Simulation summary

compound; case; method; remark; thermodynamic charge-state transition energy (+1/0) from the top of the silicon valence band [eV]
(Si2O)≡Si• + S near the interface of HfO₂/SiO₂ on Si(001); 0.5 Å into the Si from interface 4, the lower (001) face of Si against SiO2; HSE06 hybrid DFT; "one site in one model; a lower structure may be missing; the passivant also bonds to other atoms; its rebonding leaves an atom further out short of a bond; this method missed its lab check"; 0.28
interstitial F defect in the near-interface region of model 2 of the SiO₂/Si(001) stack; 1.3 Å into the Si from interface 1, bonded to 2 Si at charge +1, bonded to 1 Si at charge -1; HISS; "one site in one model; a metastable level in HSE06; includes a wider rearrangement of the stack; the defect moves or rebonds away from this site; the same calculation in HSE06 missed its lab check"; 0.84